Calculated properties

compound & symmetry & system & theory & remark & result & lab value \\
\hline
HgRu2P & Cmcm & - & r2SCAN meta-GGA & - & volume 16 Å³ per atom & - \\
tetragonal AgCuIn$_2$S$_4$ & I$\bar{4}$2m, tetragonal & +2.25% shear, axes [001] and [110] & DFT (PBEsol) & - & reflectance at 589 nm 25.07 %; refractive index at 589 nm 2.758; extinction coefficient at 589 nm 0.776; refractive index at 193 nm 2.023; extinction coefficient at 193 nm 1.885 & - \\
cubic AgFeIr$_2$ & Fm$\bar{3}$m, cubic & - & SOGGA & - & magnetic moment 0.8 μB per atom & - \\
rhombohedral Cd$_6$Cu & R$\bar{3}$, rhombohedral & - & HSE12s & - & density of states within about 0.2 eV of the Fermi level 0.302 states/eV per atom & - \\
hexagonal Ni$_5$Cu & P$\bar{6}$m2, hexagonal & - & r2SCAN meta-GGA & - & density of states within about 0.2 eV of the Fermi level 1.221 states/eV per atom; spin polarisation near the Fermi level -75.97 %; largest spin moment on one atom 0.770 μB; orbital moment of the most magnetic element 0.052 μB & - \\
tetragonal YCo$_2$Ga$_2$ & I4/mmm, tetragonal & - & PET-OMat-S (machine-learned potential) & - & elastic constant C44 42.78 GPa; Poisson's ratio (Hill average) 0.328; longitudinal speed of sound in a polycrystal 4.901 km/s; transverse speed of sound in a polycrystal 2.480 km/s; elastic Debye temperature 326.4 K & - \\
tetragonal MnTe & I4/m, tetragonal & lattice fixed to that of NiTe & r2SCAN meta-GGA & - & density of states within about 0.2 eV of the Fermi level 0.554 states/eV per atom; spin polarisation near the Fermi level -17.12 %; elastic constant C11 91.73 GPa; elastic constant C12 100.8 GPa; elastic constant C13 57.35 GPa; elastic constant C33 130.3 GPa & - \\
tetragonal YAlO$_2$S & P4mm, tetragonal & - & DFT (PBEsol) & without LO-TO splitting & highest zone-center phonon 633 cm⁻¹ & - \\
orthorhombic WO$_3$ & Pbcn, orthorhombic & under uniaxial strain of +1.2% in the [001] direction & PBEsol0 & - & calculated band gap 3.4 eV & unstrained WO3 (phase not stated): band gap = 2.8 eV (indirect, approximate) \\
MgZnMo2P4 & P-3m1 & - & AM05 & - & density of states within about 0.2 eV of the Fermi level 0.226 states/eV per atom & - \\
trigonal BaBe$_2$NiB$_2$O$_6$F$_2$ & P$\bar{3}$, trigonal & - & MN15-L & - & magnetic moment 0.1 μB per atom & - \\
monoclinic Al$_2$Zr$_2$Se$_3$S$_3$ & Pm, monoclinic & - & DFT-LDA & - & density of states within about 0.2 eV of the Fermi level 0.381 states/eV per atom & - \\